compound  system  theory  remark  isotropic hyperfine coupling constant of ¹⁷⁷Hf [MHz]  dipolar ¹⁷⁷Hf hyperfine coupling constant T (A∥ = a_iso + 2T) [MHz]
baddeleyite-type hafnium oxide  complex of substitutional N on the O site and the Li interstitial, charge +1, spin 1/2, on the O site with 3 Hf at a mean 2.08 Å, about C1 symmetry, nucleus: Hf with 6 O at 2.07 to 2.23 Å, 1 N at 2.15 Å and 1 Li at 2.46 Å, 2.15 Å from the atom with the most spin  HSE06 hybrid DFT  this charge is never the stable one; the isotropic part lacks core polarization  -16.5  -0.85